Calculated properties

[DFT-r2SCAN] tetragonal AuLi₂F₅ [I4/mcm, No. 140]: r2SCAN electronic dielectric constant = 2.20
[DFT-r2SCAN] LiCdInF6 [R3]: formation energy = -2.71 eV/atom
[evGW0 from PBE] orthorhombic InCsH₂ [Cmcm, No. 63]: Eg^dir (evGW₀) = 1.89 eV
[r2SCAN+rVV10] monoclinic Ir₂Ti₂Ca₃O₁₂ [Pm, No. 6]: net magnetic moment μ = 0.00 μ_B/atom
[DFT-r2SCAN] monoclinic Mg₂BN₂Br [C2/c, No. 15]: formation energy = -1.27 eV/atom
[DFT-r2SCAN] hexagonal Ni₃Nb₃B₂P [P6̄2m, No. 189]: formation energy = -0.66 eV/atom
[DFT-r2SCAN] orthorhombic WGdB₂ [Pmmn, No. 59]: net magnetic moment μ = 0.00 μ_B/atom
[DFT-r2SCAN] monoclinic OsNiCd₂O₆ [P2₁/c, No. 14]: net magnetic moment μ = 0.00 μ_B/atom
[r2SCAN+U] Na2CaTiO4 [Pmn21]: cell volume per atom = 14.5 Å³/atom
[DFT-r2SCAN] ScRu2Si2 [Pbcm]: shear modulus of elasticity = 103.4 GPa, elastic modulus (E) = 264 GPa
[r2SCAN+D4] orthorhombic P₂H₆O₂ [Cmme, No. 67]: cell volume per atom = 9.2 Å³/atom
[DFT-r2SCAN] tetragonal Be₂Co₄NbSi₂ [I4/mmm, No. 139]: formation energy = -0.49 eV/atom
[r2SCAN+rVV10] α-BBO (BaB₂O₄): formation energy = -2.92 eV/atom
[r2SCAN+U] monoclinic CrB₂O₄ [P2₁/c, No. 14]: formation energy = -2.42 eV/atom
[DD-r2SCANH] orthorhombic LiNaSi₃O₇ [C222₁, No. 20]: computed energy band gap = 8.99 eV
[DFT-r2SCAN] tetragonal Be₄NiFeMn₂ [P4/mmm, No. 123]: maximum atomic magnetic moment μ_max = 2.95 Bohr magnetons, saturation magnetic polarisation Js = 1.17 T, absolute DOS spin polarization at EF = 4 %, energy by which FM order is favored over the best competing order = 74 meV per magnetic atom